Computed values

YScAl$_{2}$N$_{4}$ (P2/m, No. 10), -0.5% equibiaxial strain in (001) | DFT-PBEsol | computed E$_{g}$ 0.48 eV
Ga3P2As (C2221) | HSE06@PBE | computed E$_{g}$ 1.87 eV
MoNb$_{4}$C$_{2}$N$_{3}$ (R$\bar{3}$m, No. 166), at 5 GPa | DFT (LDA) | computed E$_{g}$ 0.00 eV
Mg$_{2}$ZnO$_{3}$ (P$\bar{3}$m1, No. 164), [1$\bar{1}$00] axis strained uniaxially by -0.8% | DFT (LDA) | computed E$_{g}$ 3.04 eV